{"formula": "bare TiN(100) surface", "case": "reaction Mo(CO)6 → Mo(CO)5* + CO*, 1.16 nm² cell, gas at 10 Pa", "xc": "transition-state theory on r2SCAN+rVV10", "remark": "this method missed its lab check on sticking probabilities; a higher saddle may lie on the way; an unconfirmed saddle; the product can fall back, so it assumes a further step that takes 1 s", "log10 of the net rate per site in s⁻¹, ignoring competing reactions (150 °C)": 4.2, "log10 of the net rate per site in s⁻¹, ignoring competing reactions (250 °C)": 4.2, "log10 of the net rate per site in s⁻¹, ignoring competing reactions (350 °C)": 3.8, "log10 of the net rate per site in s⁻¹, ignoring competing reactions (450 °C)": 1.5}
{"formula": "hydrogen-terminated germanium (100) (2×1, one hydrogen per dimer atom) compared to amorphous SiO2 with 4.1 OH groups per square nanometer", "case": "initial uptake of SiHCl3 with no inhibitor, precursor at 10 Pa", "xc": "transition-state theory on HSE06-D3(BJ)//r2SCAN+rVV10 (no better than guessing on published processes)", "remark": "r2SCAN+rVV10 missed its lab check on sticking probabilities; first steps on ideal surfaces, not a film's selectivity; one patch of a glass that a learned potential made; the limits are for a further step that takes 1 s or no time; the slab has a lower form; this approach missed its lab check on selectivity; uptake on SiO2 may be too low", "lower limit of log10 of the uptake rate on H-terminated Ge over that on SiO2 (400 °C)": -6.2, "lower limit of log10 of the uptake rate on H-terminated Ge over that on SiO2 (500 °C)": -5.2, "lower limit of log10 of the uptake rate on H-terminated Ge over that on SiO2 (600 °C)": -4.3, "upper limit of log10 of the uptake rate on H-terminated Ge over that on SiO2 (400 °C)": -4.0, "upper limit of log10 of the uptake rate on H-terminated Ge over that on SiO2 (500 °C)": -3.2, "upper limit of log10 of the uptake rate on H-terminated Ge over that on SiO2 (600 °C)": -2.6}